Computed values

Ni3AlO6 (P-3m1) by DFT-r2SCAN (remark: the magnetic order is undecided) -> net magnetization 0.30 μB per atom